Simulation summary

Crystal  Space group  System  Theory  Result  experiment
lanthanum oxysulfide (La2O2S)  Amm2, #38  -  r2SCAN meta-GGA  calculated density 5.37 g/cc; ΔE vs. competing phases 76 meV/atom  La2O2S (hexagonal, P-3m1): density = 5.81 g/cm³
LiPt2Cd  Fm-3m, #225  -  r2SCAN meta-GGA  calculated density 13.75 g/cc; ΔE vs. competing phases 107 meV/atom; cohesive energy 3.92 eV per atom; Fermi-level density of states 0.19 per eV per atom  -
alpha-ruthenium tetraphosphide  -  -  r2SCAN meta-GGA  calculated density 4.82 g/cc; ΔE vs. competing phases 17 meV/atom; cohesive energy 4.48 eV per atom  density = 4.86 g/cm³ (r (CdP4 type), 298 K, X-ray density)
CaPt2Ga2  I4/mmm  -  DFT (PBE)  calculated density 9.67 g/cc; ΔE vs. competing phases -26 meV/atom; cohesive energy 4.47 eV per atom; Fermi-level density of states 0.44 per eV per atom  -
Rb2ZrAs2  I-42d  -  r2SCAN+rVV10  calculated density 4.02 g/cc; ΔE vs. competing phases 90 meV/atom; cohesive energy 3.52 eV per atom  -
chalcopyrite zinc tin arsenide  I-42d, #122  -  r2SCAN+rVV10  calculated density 5.55 g/cc; ΔE vs. competing phases -98 meV/atom; cohesive energy 3.07 eV per atom  density = 5.534 g/cm³ (chalcopyrite, X-ray)
CsCl-type potassium fluoride  -  -  r2SCAN meta-GGA  calculated density 3.00 g/cc; ΔE vs. competing phases 57 meV/atom; cohesive energy 3.74 eV per atom  KF (Fm-3m): density = 2.49 g/cm³ (293 K), cohesive energy = 731 kJ/mol (heats of formation)
LiAlW2O8  P-4m2, #115  -  r2SCAN meta-GGA  calculated density 5.82 g/cc; ΔE vs. competing phases 125 meV/atom; cohesive energy 6.10 eV per atom  -
zirconium monophosphide (ZrP)  Fm-3m, #225  -  r2SCAN meta-GGA  calculated density 5.48 g/cc; ΔE vs. competing phases 44 meV/atom; cohesive energy 6.05 eV per atom; Fermi-level density of states 0.45 per eV per atom  density = 5.43 g/cm³ (α, X-ray)
CsSi4(SeH)3Se7  R3, #146  -  r2SCAN meta-GGA  calculated density 2.99 g/cc; ΔE vs. competing phases 2 meV/atom; cohesive energy 3.39 eV per atom  -
Pd3Pb2Se2  R-3m, #166  -  r2SCAN meta-GGA  calculated density 9.73 g/cc; ΔE vs. competing phases 6 meV/atom; cohesive energy 3.74 eV per atom; Fermi-level density of states 0.38 per eV per atom  Pd3Pb2Se2 (phase not stated): density = 9.89 g/cm³ (directly measured, not X-ray)
Mg3Pd4Tl  Im-3m, #229  -  r2SCAN meta-GGA  calculated density 8.85 g/cc; ΔE vs. competing phases 12 meV/atom; cohesive energy 3.54 eV per atom; Fermi-level density of states 0.36 per eV per atom  -
Li2Al3Si  P-4m2, #115  -  r2SCAN meta-GGA  calculated density 1.84 g/cc; cohesive energy 3.18 eV per atom; Fermi-level density of states 0.204 per eV per atom  -
ThIrAl  P-62m  -  r2SCAN meta-GGA  calculated density 12.10 g/cc; ΔE vs. competing phases -71 meV/atom; cohesive energy 6.58 eV per atom; Fermi-level density of states 0.52 per eV per atom  -
Hg2MoTe2O8  C2/c  -  r2SCAN meta-GGA  calculated density 5.79 g/cc; ΔE vs. competing phases 61 meV/atom; cohesive energy 3.77 eV per atom  -
Ru2Be3  P4/mbm, #127  -  r2SCAN meta-GGA  calculated density 7.66 g/cc; ΔE vs. competing phases -36 meV/atom; cohesive energy 5.22 eV per atom; Fermi-level density of states 0.07 per eV per atom  -
CoAlV2O8  Cm, #8  treated as non-magnetic  r2SCAN meta-GGA  calculated density 4.12 g/cc; cohesive energy 5.76 eV per atom  -
LiBCl4  I-4, #82  -  r2SCAN meta-GGA  calculated density 1.89 g/cc; cohesive energy 3.57 eV per atom  -
BaI4  P-1, #2  -  r2SCAN+rVV10  calculated density 4.95 g/cc; cohesive energy 2.84 eV per atom  -
rhombohedral lead zirconate  R3c, #161  -  r2SCAN meta-GGA  calculated density 7.90 g/cc; ΔE vs. competing phases 33 meV/atom; cohesive energy 6.12 eV per atom  PbZrO3 (Pbam): density = 8.3 g/cm³
Li2PdSn  Fm-3m, #225  -  r2SCAN meta-GGA  calculated density 6.54 g/cc; ΔE vs. competing phases 144 meV/atom; cohesive energy 3.07 eV per atom; Fermi-level density of states 0.30 per eV per atom  -
SrRu4As12  Im-3, #204  -  r2SCAN meta-GGA  calculated density 7.38 g/cc; ΔE vs. competing phases 11 meV/atom; cohesive energy 4.09 eV per atom; Fermi-level density of states 0.27 per eV per atom  -
molybdenum diphosphide (MoP2)  I4/mcm, #140  -  r2SCAN meta-GGA  calculated density 6.01 g/cc; ΔE vs. competing phases 273 meV/atom; cohesive energy 4.42 eV per atom; Fermi-level density of states 0.70 per eV per atom  -
CsGeSe3  C2/c, #15  -  r2SCAN+rVV10  calculated density 4.37 g/cc; ΔE vs. competing phases 66 meV/atom; cohesive energy 3.29 eV per atom  CsGeSe3 (orthorhombic): density = 4.319 g/cm³ (single crystal, calculated from X-ray cell)